Calculated properties

[PBEsol on r2SCAN+rVV10 geometries] SrZrO3 perovskite with 2 In on Zr sites and 1 oxygen vacancy per 8 f.u., configuration: lowest-energy found, stress: none, space group: Pm, axes: pseudocubic (a ≤ b ≤ c) (remark: not checked against measurements): avg. In Born effective charge (BEC, aa component) = 2.22 e, bb component of the Born effective charge tensor averaged over In sites = 3.71 e, average c-axis Born charge of indium = 3.75 e, avg. O Born effective charge (BEC, aa component) = -2.60 e, bb component of the Born effective charge tensor averaged over O sites = -2.68 e, average c-axis Born charge of oxygen = -2.68 e
[PBEsol on r2SCAN+rVV10 geometries] rutile TiO2 with 1 In for Ti and 1 Sb for Ti in 16 formula units, lowest arrangement found, stress-free, space group P1, the ideal rutile cell's axes a ≤ b (remark: not checked against measurements; the rutile cell can't hold a distortion that may lower it): avg. In Born effective charge (BEC, aa component) = 3.83 e, bb component of the Born effective charge tensor averaged over In sites = 3.83 e, average c-axis Born charge of indium = 3.89 e, avg. O Born effective charge (BEC, aa component) = -2.94 e, bb component of the Born effective charge tensor averaged over O sites = -2.93 e, average c-axis Born charge of oxygen = -3.52 e